First-principles data

ordered Sn$_{0.125}$Ge$_{0.5}$Si$_{0.375}$ in P$\bar{4}$3m
functional: HSE06 with spin-orbit coupling
ΔE$_g$ (smallest vertical gap minus band gap, HSE06 with SOC): 0.00 eV
spin–orbit lowering of the HSE06 gap E$_g$: 0.11 eV